Within DFT-r2SCAN, CdCu₂SSnTe₃ (Cm, No. 8) is found to have a ΔH_f of -0.32 eV per atom.

Mg2Rh3Al (Cmmm) was studied in DFT-r2SCAN, where its ΔH_f equals -0.75 eV per atom.

La17Sn6WO36 (P1) was studied in DFT-r2SCAN, where its ΔH_f equals -3.06 eV per atom.

Pb3SnTe4 (R-3m) was studied in HSE06+D3, where its ΔH_f equals -0.40 eV per atom.

Within DFT-r2SCAN, O₅Pb₃Ti (Pnma, No. 62) is found to have a ΔH_f of -1.81 eV per atom.

CNTi₂ (P4/mmm, No. 123) was studied in DFT-PBEsol, where its ΔH_f equals -1.45 eV per atom.

Zn2AlO2N (Cc) was studied in DFT-r2SCAN, where its ΔH_f equals -1.69 eV per atom.

MgZr2Be2 (P4/mbm) was studied in DFT-r2SCAN, where its ΔH_f equals -0.07 eV per atom.

Within DFT-PBEsol, BiSc₂Te (Pbcm, No. 57) is found to have a ΔH_f of -1.00 eV per atom.

Within DFT-r2SCAN, Ca₂GePt₆ (C2/m, No. 12) is found to have a ΔH_f of -0.82 eV per atom.

Within DFT-r2SCAN, B₂Ba₂MgO₆ (R3̄m, No. 166) is found to have a ΔH_f of -3.02 eV per atom.

Within DFT-r2SCAN, TiNiSi-type MnNiSi is found to have a ΔH_f of -0.53 eV per atom.

Within DFT-r2SCAN, AsGe (C2/m, No. 12) is found to have a ΔH_f of -0.06 eV per atom.

O₈Ti₃Zn₂ (P4₃32, No. 212) was studied in DFT-HSE06, where its ΔH_f equals -2.71 eV per atom.

Cd₂Cs₃HgLa₃Se₉ (Cmcm, No. 63) was studied in r²SCAN+rVV10, where its ΔH_f equals -1.61 eV per atom.

Cd₈GeMg₇S₈Se₈ (Cm, No. 8) was studied in HSEsol, where its ΔH_f equals -1.01 eV per atom.